{"formula": "Cs3Ag3P2", "sg": "No. 166", "xc": "HSE06", "calculated widest gap near the Fermi level [eV]": 2.123, "calculated gap between filled and empty levels [eV]": 2.123}
{"formula": "Ga3Al3PSb5", "sg": "No. 25", "case": "neutral Al on the Ga site (site 2 of 3), calculated in a cell of 24 atoms", "xc": "mTASK", "calculated widest gap near the Fermi level [eV]": 1.230, "calculated gap between filled and empty levels [eV]": 1.230}
{"formula": "AuPS2", "case": "neutral P vacancy in a sheet, calculated in a cell of 32 atoms", "xc": "HSE06", "calculated widest gap near the Fermi level [eV]": 1.314, "calculated gap between filled and empty levels [eV]": 0.794, "net spin moment of the cell [μB]": 1, "largest spin moment on one atom [μB]": 0.255}
{"formula": "ordered Mg0.4Cd0.6S0.8Te0.2", "sg": "No. 160", "case": "neutral Mg interstitial, calculated in a cell of 40 atoms", "xc": "optB88-vdW", "calculated widest gap near the Fermi level [eV]": 1.248, "calculated gap between filled and empty levels [eV]": 0.000}
{"formula": "monazite-type strontium selenate", "case": "substitutional Sc on the Sr site, 1 in every 4 substituted", "xc": "HSE06", "calculated widest gap near the Fermi level [eV]": 2.310, "calculated gap between filled and empty levels [eV]": 2.310, "net spin moment of the cell [μB]": 1, "largest spin moment on one atom [μB]": 0.359}
{"formula": "BaYCuS3", "sg": "No. 63", "xc": "AM05", "calculated widest gap near the Fermi level [eV]": 1.121, "calculated gap between filled and empty levels [eV]": 1.121}
{"formula": "Ba2Nb2O7", "sg": "P21", "xc": "HSE06", "calculated widest gap near the Fermi level [eV]": 4.434, "calculated gap between filled and empty levels [eV]": 4.434}
{"formula": "double perovskite Bi2MnNiO6", "sg": "No. 14", "xc": "PBE0-1/3", "calculated widest gap near the Fermi level [eV]": 3.545, "calculated gap between filled and empty levels [eV]": 3.545, "largest spin moment on one atom [μB]": 2.850}